Calculations on a neutral missing Co atom (VCo) (site 3 of 3) in Co₆IrPt (space group Pmmm, #47) (vs. pure elements, 32 atoms/cell) with PET-OMat-S (machine-learned potential) yield a defect formation enthalpy ΔHf of 1.83 eV.
With SOGGA, we obtain for a neutral missing O atom (VO) in cubic quadruple perovskite CdMn₇O₁₂ (vs. pure elements, 40 atoms/cell) (remark: doubtful: it includes the strain energy of another functional's geometry) a defect formation enthalpy ΔHf of 3.93 eV.
Calculations on a neutral Ti antisite on the Hf site (Ti_Hf) in Hf₂Se₁₀TiV₂ (space group P-3m1, #164) (vs. pure elements, 45 atoms/cell) with rVV10 yield a defect formation enthalpy ΔHf of 0.46 eV.
With MACE-MPA-0 (machine-learned potential), we obtain for a neutral missing Zn atom (VZn) (13-fold site) in Ag₂NiZn₅ (space group I4/mmm, #139) (vs. pure elements, 32 atoms/cell) (remark: doubtful: it relaxed to a cell whose proportions differ from the given one's by over 8%) a defect formation enthalpy ΔHf of 0.32 eV.